Computed values

We ran r2SCAN+rVV10 on Y2O [I41/amd, no. 141] and found that its electronic DOS in a window of about ±0.2 eV centered on the Fermi energy is 0.605 states/eV per atom.

When Cu3AsS4 [P-43m, no. 215] is calculated with GGA-PBEsol, the electronic DOS in a window of about ±0.2 eV centered on the Fermi energy is 0.312 states/eV per atom.